| compound | space group | theory | unit-cell parameter a [angstrom] | c lattice constant [angstrom] | density ρ [g/cc] | mean nearest-neighbour distance [angstrom] | shortest In–neighbor distance in the first coordination shell [angstrom] | largest In–ligand distance in the first coordination shell [angstrom] |
|---|---|---|---|---|---|---|---|---|
| InGaAlN$_3$ | P3m1, No. 156 | PBE | 3.297 | 16.23 | 5.511 | 1.965 | 2.096 | 2.203 |